Crystal; Functional; Shortest Si–Ni bond length between adsorbate and surface [Å]; Longest C–C bond in the adsorbed species [Å]; Longest C-N bond length in the adsorbate [Å]; Intra-adsorbate N–Si bond length [Å]; Intra-adsorbate C–O bond length [Å]; Intra-adsorbate Si–O bond length [Å]
cyclo-CH(CH₃)CH₂N(CH₃)₂SiO_ads at the Ni(111) surface; rev-vdW-DF2; 2.19; 1.53; 1.49; 2.11; 1.42; 1.68